DFT results

## Ta$_2$NbSi$_2$ (P4/mbm, no. 127)
LDA results
remark: doubtful: it includes the strain energy of another functional's geometry
excess enthalpy over a mechanical mixture of P4/mbm Nb$_3$Si$_2$ and P4/mbm Ta$_3$Si$_2$: 16.45 meV atom⁻¹